Q: What does DFT-PBEsol give for the band of the antisymmetric C-H stretch of CH3 bonded to Si (6 modes per cell) at the reacting site before the step O-SiMe3* + InMe3 → O-InMe2* + SiMe4 (earlier: SiMe3(NMe2) binds at O-H and loses NMe2 as HNMe2) on alpha-cristobalite SiO2 (101) surface carrying 4.9 × 10¹⁴ single silanols/cm² (slab model with a cell area of 1.6 nm²) (remark: such values missed their lab check in r2SCAN+rVV10)?
A: The harmonic wavenumber (intensity-weighted mean) is 3036 cm-1.